When TaNbNF$_{7}$ (space group Ima2) is calculated with r2SCAN+D4, the mean atomic volume is 14.7 Å³/atom.

We ran r²SCAN on LiPtZnSb (space group F$\bar{4}$3m) and found that its mean atomic volume is 16.3 Å³/atom.